Compound  System  Method  Remark  Result
underdense amorphous InGaZnO₄ of density 5.24 g/cm³  O atom (bonded to 2 In and 1 Ga; to 2 In and 2 Ga without the defect; 3.96 Å from the defect) at an O vacancy holding two H (charge +2; as one H on metal and a hydroxyl; the missing O was bonded to 1 In, 1 Ga and 1 Zn; nearest metals Ga at 1.6 Å, Zn at 2.0 Å, Zn at 3.0 Å, In at 3.0 Å and In at 3.6 Å)  LAK on r2SCAN geometries  such values missed their lab check; a learned potential made the glass  ¹⁷O quadrupolar coupling constant C_Q -2.44 MHz
zinc-blende Si₀.₅Ge₀.₅  vacant Si site (Vac_Si), an ordered alloy, charge -2, spin 1, about C3v symmetry, nucleus: Si with 4 Ge at 2.40 to 2.41 Å, 2.41 Å from the atom with the most spin, mean of 3 alike  r2SCAN on HSE06 geometries  the ground state is unsure; rough, as it's sensitive to the k-mesh; the isotropic part lacks core polarization  isotropic part of the ²⁹Si hyperfine tensor -3.58 MHz; anisotropic part b of the silicon-29 hyperfine interaction (where A∥ = a + 2b) -0.98 MHz
gas-phase ion-pair formation e⁻ + PEt3 → PEt2⁻ + C2H5⁺ + e⁻  -  ωB97M-V//ωB97X-D3(BJ)  not checked against measurements  0 K thermochemical limit for the reaction 10.26 eV
gaseous RuH(CO)4  name: tetracarbonylhydridoruthenium  ωB97M-V without VV10//ωB97X-D3(BJ)  -  electric dipole moment 0.79 D